With HSE06 hybrid DFT, we obtain for the (001) surface plane of InRh$_{2}$Ta$_{2}$ in I4/mmm (slab thickness = 8.4 Å) (remark: doubtful: it includes the strain energy of another functional's geometry) a surface energy γ of 4.0 J/m2.
Calculations on the (100) surface plane of In$_{2}$AgNaTe$_{4}$ in I$\bar{4}$2m (slab thickness = 9.6 Å) with PET-OMat-S (machine-learned potential) yield a surface energy γ of 0.4 J/m2.
With PET-OMat-S (machine-learned potential), we obtain for the (010) surface plane of CdCs$_{2}$AsH in P2$_{1}$/m (slab thickness = 6.7 Å) a surface energy γ of 0.3 J/m2.
With r2SCAN+SOC, we obtain for the (11-20) surface of WMoGe2 in P-6m2 (11.1 Å film) (remark: doubtful: it includes the strain energy of another functional's geometry) a surface energy γ of 2.2 J/m2.
With DFT (PBEsol), we obtain for the (11$\bar{2}$0) surface plane of AlFe$_{4}$VSi$_{2}$ in R$\bar{3}$m (slab thickness = 7.8 Å) (remark: doubtful) a surface energy γ of 2.8 J/m2.
Calculations on the (0001) surface plane of ZrSc$_{3}$ in P6$_{3}$/mmc (slab thickness = 10.1 Å) with TM (remark: doubtful: it includes the strain energy of another functional's geometry) yield a surface energy γ of 1.6 J/m2.
With r2SCAN meta-GGA, we obtain for the (110) surface plane of AlFeMnV in F$\bar{4}$3m (slab thickness = 4.0 Å) (remark: doubtful) a surface energy γ of 1.9 J/m2.
Calculations on the (001) surface plane of CuZr$_{2}$Si$_{4}$ in Cmcm (slab thickness = 9.2 Å) with HSE06 hybrid DFT (remark: doubtful: it includes the strain energy of another functional's geometry) yield a surface energy γ of 1.9 J/m2.
With r2SCAN+SOC, we obtain for the (100) surface plane of AgPd$_{2}$Sc$_{2}$ in P4/mbm (slab thickness = 3.7 Å) (remark: doubtful: it includes the strain energy of another functional's geometry) a surface energy γ of 1.5 J/m2.
Calculations on the (10$\bar{1}$0) surface plane of NiCoGe in P$\bar{6}$2m (slab thickness = 5.7 Å) with PET-OMat-S (machine-learned potential) yield a surface energy γ of 1.8 J/m2.
With r2SCAN meta-GGA, we obtain for the (10$\bar{1}$0) surface plane of AlLa$_{6}$Te$_{2}$ in P$\bar{6}$2m (slab thickness = 7.5 Å) a surface energy γ of 0.7 J/m2.
With DFT-LDA, we obtain for the (100) surface of D023 ZrAl3 in I4/mmm (6.0 Å film) (remark: doubtful: it includes the strain energy of another functional's geometry) a surface energy γ of 2.0 J/m2.
With MS1, we obtain for the (100) surface plane of CdCsAs in P4/nmm (slab thickness = 13.8 Å) (remark: doubtful: it includes the strain energy of another functional's geometry) a surface energy γ of 0.3 J/m2.
With HSE06 hybrid DFT, we obtain for the (11$\bar{2}$0) surface plane of AlInBP$_{3}$ in P3m1 (slab thickness = 3.7 Å) a surface energy γ of 0.4 J/m2.
Calculations on the (11$\bar{2}$0) surface plane of Au$_{2}$SbTe in R$\bar{3}$m (slab thickness = 4.0 Å) with DFT (PBEsol) yield a surface energy γ of 0.7 J/m2.
With r2SCAN+SOC, we obtain for the (100) surface plane of Ag$_{8}$Au$_{3}$ in C2/m (slab thickness = 8.7 Å) (remark: doubtful: it includes the strain energy of another functional's geometry) a surface energy γ of 1.1 J/m2.
With DFT (PBEsol), we obtain for the (10$\bar{1}$1) surface plane of PtRh in R$\bar{3}$m (slab thickness = 9.4 Å) a surface energy γ of 2.4 J/m2.
With HSE06 hybrid DFT, we obtain for the (11-20) surface of Ni6In2SnSb in P-6m2 (8.3 Å film) (remark: doubtful: it includes the strain energy of another functional's geometry) a surface energy γ of 1.2 J/m2.
With optB88-vdW, we obtain for the (100) surface plane of ordered In$_{0.5}$Al$_{0.5}$S in C2 (slab thickness = 15.0 Å) (remark: doubtful: it includes the strain energy of another functional's geometry) a surface energy γ of 0.3 J/m2.
Calculations on the (10$\bar{1}$0) surface plane of Zn$_{6}$Au$_{3}$Ca$_{2}$ in P$\bar{6}$2m (slab thickness = 19.8 Å) with DFT (PBEsol) yield a surface energy γ of 1.0 J/m2.
With SevenNet-0 (machine-learned potential), we obtain for the (110) surface plane of Al$_{3}$CuAg in I4mm (slab thickness = 4.0 Å) a surface energy γ of 0.9 J/m2.
With r2SCAN meta-GGA, we obtain for the (010) surface of Ti5Sb in Cmmm (13.0 Å film) a surface energy γ of 2.3 J/m2.
Calculations on the (110) surface plane of CuPdHf in P4/mmm (slab thickness = 7.1 Å) with r2SCAN+SOC (remark: doubtful: it includes the strain energy of another functional's geometry) yield a surface energy γ of 1.7 J/m2.
Calculations on the (010) surface plane of In$_{3}$AsS$_{3}$ in Cm (slab thickness = 6.1 Å) with DFT (PBEsol) yield a surface energy γ of 0.5 J/m2.
Calculations on the (101) surface plane of Al$_{3}$Pd$_{2}$Co in P4/mmm (slab thickness = 11.1 Å) with PET-OMat-S (machine-learned potential) yield a surface energy γ of 1.7 J/m2.
Calculations on the (001) surface plane of Nb$_{2}$Ta$_{8}$Zr in C2/m (slab thickness = 7.1 Å) with HSE06 hybrid DFT (remark: doubtful: it includes the strain energy of another functional's geometry) yield a surface energy γ of 2.7 J/m2.
Calculations on the (100) surface plane of Ga$_{3}$N$_{2}$P in Imm2 (slab thickness = 6.8 Å) with r2SCAN meta-GGA yield a surface energy γ of 1.1 J/m2.
Calculations on the (010) surface of Ni3CuSn3 in Cm (8.1 Å film) with HSE06 hybrid DFT (remark: doubtful: it includes the strain energy of another functional's geometry) yield a surface energy γ of 1.1 J/m2.
Calculations on the (001) surface plane of SnCu$_{4}$Au$_{4}$ in I4/m (slab thickness = 6.5 Å) with PET-OMAD-S (machine-learned potential) yield a surface energy γ of 1.1 J/m2.
Calculations on the (100) surface plane of Fe$_{2}$YGe$_{2}$ in I4/mmm (slab thickness = 3.9 Å) with HISS (remark: doubtful: it includes the strain energy of another functional's geometry) yield a surface energy γ of 0.9 J/m2.
With r2SCAN+D3(BJ)+SOC, we obtain for the (100) surface plane of CuPtRhNb in I$\bar{4}$m2 (slab thickness = 3.9 Å) (remark: doubtful: it includes the strain energy of another functional's geometry) a surface energy γ of 3.0 J/m2.
With DFT (PBEsol), we obtain for the (11$\bar{2}$0) surface plane of ordered Zr$_{0.5}$Ti$_{0.5}$As in P6$_{3}$mc (slab thickness = 9.2 Å) a surface energy γ of 1.6 J/m2.